Calculated properties

compound, space group, system, theory, a-axis length [Å], b [Å], c lattice constant [Å], theoretical density [g cm⁻³], mean NN distance [Å], shortest Sn–neighbor distance in the first coordination shell [Å]
MoSn₃S₆Se₂, C2/m, at 2 GPa, r²SCAN, 12.60, 7.404, 7.228, 4.830, 2.510, 2.576